Within DFT-r2SCAN, 2H-CuAlO₂ is found to have a net magnetic moment μ of 0.00 μB/atom.
Sc₂IrO₆ (P4₂/mnm, tetragonal) (temperature: 300) was studied in Boltzmann equation in PET-OMat, on a structure that the potential relaxed and DFT didn't, where its mode-averaged relative phonon linewidth ⟨Γ/ω⟩ (MLFF + BTE, 300 K) equals 2.02 %, its ratio of coherences' conductivity κC to total lattice thermal conductivity at 300 K (Boltzmann equation, machine-learned force field) equals 3.05 %, its τ_4ph⁻¹/τ_tot⁻¹ for heat-carrying phonons at T = 300 K (machine-learned potential, Boltzmann equation) equals 4.2 % and its MLIP-BTE mean free path Λ50 at 50% thermal conductivity accumulation at 300 K equals 67.7 nm.
Within DFT-r2SCAN, Lu2GeI2 (R-3m) is found to have a rigidity modulus of 13 GPa and a Young's modulus (Y) of 32 GPa.
A (170)-oriented surface of CaPtZn₂ (Cmcm, orthorhombic) was studied in DFT-r2SCAN, where its workfunction equals 3.26 eV.
Within DFT-r2SCAN, V₃Re (Fm3̄m, cubic) is found to have a density of 10.46 g/cc, a signed distance to the hull of all other phases (positive above) of 1 meV atom⁻¹, a cohesive energy (E_coh) of 5.70 eV per atom and a N(EF) of 0.96 per eV per atom.
L12 Pt3Sn (Pm-3m) was studied in MS2, where its density equals 18.17 g/cc and its N(EF) equals 0.32 per eV per atom.
Th₂Se₃ (R3̄m, rhombohedral) was studied in r2SCAN+rVV10, where its plasma energy along the a direction equals 3.32 eV, its b-axis plasma energy ħω_p equals 3.32 eV, its unscreened plasma frequency along c equals 0.54 eV and its largest principal value of the plasma frequency tensor equals 3.32 eV.
A (010)-oriented surface of AgMg₂InS₄ (Cm, monoclinic) was studied in DFT-r2SCAN, where its surface energy per unit area equals 0.52 J/m^2.
Within DFT-r2SCAN, Ba₃VO₆ (Cmc2₁, orthorhombic) is found to have a compression modulus of 51 GPa.
Within r2SCAN+rVV10, the (0001) surface of Bi3AsTe6 (R3m) is found to have a surface energy per unit area of 0.16 J/m^2.
LiThRh₂ (P4/mmm, tetragonal) was studied in DFT-r2SCAN, where its mean atomic volume equals 17.3 Å³ per atom.
Within r2SCAN+U, VSiO₃ (R3̄, rhombohedral) is found to have a mean atomic volume of 9.2 Å³ per atom.
Within DFT-r2SCAN, CsCl-type RhGa is found to have a lowest principal value of ρe-ph at 300 K from r2SCAN with any correction for spin-orbit interaction of 12.79 uOhm cm.
Ti₄VBi₂ (I4/mcm, tetragonal) was studied in DFT-r2SCAN, where its compression modulus equals 71 GPa.
La2Fe2Se5 (Cmc21) was studied in DFT-r2SCAN, where its formation enthalpy equals -1.45 eV per atom.
Within phonons at Γ and the response to a field (r2SCAN), Ba₂AgScO₄ (P4/mmm, tetragonal) is found to have a total (electronic + ionic) dielectric constant passed to AMSET of 18.4 and an effective polar optical phonon energy of 48 meV.
A (101̄1)-oriented surface of ordered GeTe₀.₇₅Se₀.₂₅ (R3m, rhombohedral) was studied in DFT-r2SCAN, where its surface energy per unit area equals 0.21 J/m^2.
Pm₅Ag₃ (P4/mmm, tetragonal) was studied in DFT-r2SCAN (remark: 4f moments left out), where its maximum local magnetic moment equals 0.27 μB, its magnetization equals 0.00 T, its magnitude of the spin polarisation of the Fermi-level density of states equals 0.00 % and its ferromagnetic stabilization energy relative to the lowest competing magnetic order equals -6 meV per magnetic atom.
Sc₂InO (P6₃/mmc, hexagonal) (temperature: 300, grain: 20) was studied in Boltzmann equation in r2SCAN, where its mean relative phonon linewidth at 300 K (BTE, r2SCAN) equals 0.74 % and its proportion of κL due to wave-like phonon tunnelling at 300 K (Boltzmann equation, r2SCAN) equals 0.60 %.
Within DFT-r2SCAN, Fe₅Pt₃ (P4/mmm, tetragonal) is found to have a maximum local magnetic moment of 3.18 μB, a magnetization of 1.75 T, a magnitude of the spin polarisation of the Fermi-level density of states of 66 % and a ferromagnetic stabilization energy relative to the lowest competing magnetic order of 23 meV per magnetic atom.
LuMn₆Sn₆ (P6/mmm, hexagonal) was studied in DFT-r2SCAN, where its compression modulus equals 65 GPa.
Zr₄CN₃ (R3̄m, rhombohedral) was studied in anisotropic Eliashberg theory in r2SCAN, where its anisotropic Eliashberg Tc (r2SCAN, with any spin-orbit correction) equals 8.4 K.
N (R3̄c, rhombohedral) was studied in HSE06 with spin-orbit coupling, where its valley splitting at the valence band maximum (HSE06) equals 0.000 meV, its proportion of Rashba-type spin texture at the CB edge calculated with HSE06 equals 0.00 % and its relative weight of the Rashba component in the HSE06 valence-band-edge spin texture equals 0.00 %.
Within DFT-r2SCAN, a (112)-oriented surface of Ni₆GaAs (P4/mmm, tetragonal) is found to have a surface energy per unit area of 1.71 J/m^2.